DFT results

trigonal Mg2CdZn3Te6 (No. 156); mTASK; computed bandgap: 0.00 eV